Cl on S's site in free-standing monolayer MoS2 (2H) under 2% biaxial compression by r²SCAN+rVV10 (remark: such values missed their lab check) → E(0/1+) - E_VBM 1.21 eV, E_CBM - E(0/1+) 0.81 eV, Fermi-level position of the +1/0 charge-state transition, with the vacuum level as zero -4.89 eV, E(1-/0) - E_VBM 2.13 eV, E_CBM - E(1-/0) -0.10 eV, Fermi-level position of the 0/-1 charge-state transition, with the vacuum level as zero -3.97 eV